Computed values

With r²SCAN, we obtain for Cu2AgSbTe4 (I-42m, tetragonal) an average DOS within approximately ±0.2 eV of the Fermi level of 0.169 states/eV per atom. Calculations on AgPtBa2N (P4/mmm, tetragonal) with GGA-PBEsol yield a C33 of 261.5 GPa, a C44 of 21.68 GPa, an isotropically averaged Drude plasma energy of 3.861 eV, an ab-plane unscreened plasma frequency of 3.315 eV, a Drude plasma frequency for light polarized along c of 4.769 eV and a (ρλ)_avg over directions of 21.34 10⁻¹⁶ Ω m². Calculations on Pd2Co2SrBa3N2 (Fmmm, orthorhombic) with LDA yield an average DOS within approximately ±0.4 eV of the Fermi level of 0.503 states/eV per atom. With CHGNet 0.3.0 (machine-learned potential), we obtain for La6Sb3Se2S (C2/m, monoclinic) (+1.5% uniaxial strain parallel to [010]) an elastic strain energy of 1.610 meV/atom and a uniaxial stress (tension positive) of 1.032 GPa. With LDA, we obtain for SnZn2 (Fm-3m, cubic) a ΔH_f of 0.2 eV/atom. With GGA-PBEsol, we obtain for Li2InAlSe2S2 (C2) a m_e* of 0.29 mₑ. Calculations on SrCr2C2 (I4/mmm) (-1% biaxial strain in the (001) plane) with r²SCAN+SOC yield an average DOS within approximately ±0.2 eV of the Fermi level of 0.521 states/eV per atom, a largest single-site spin moment (m_max) of 1.980 μB and a maximum absolute local orbital moment of 0.004 μB. With rVV10, we obtain for HfTe2Se (P2_1/m, monoclinic) an average volume per atom of 28 Å3/atom.